DFT results

Crystal; Space group; Functional; Result
Cd2AsBr; Pmc21; r²SCAN+rVV10; "CB to CB+1 separation ΔE at the CBM k-point 1.22 eV; closest approach in energy of the top valence band to the next lower band around the VBM 0.00 eV; minimum eigenvalue of the hole effective-mass tensor 0.34 m_e; mh* along the heaviest direction 3.60 m_e; magnitude of the exchange splitting of the valence band edge 0.00 eV; energy separation to the next band at the valence band maximum 0.08 eV"
orthorhombic ZnIn2NF5; Pmn21; r²SCAN+rVV10; "CB to CB+1 separation ΔE at the CBM k-point 2.40 eV; closest approach in energy of the top valence band to the next lower band around the VBM 0.00 eV; minimum eigenvalue of the hole effective-mass tensor 1.91 m_e; magnitude of the exchange splitting of the valence band edge 0.00 eV; energy separation to the next band at the valence band maximum 0.00 eV"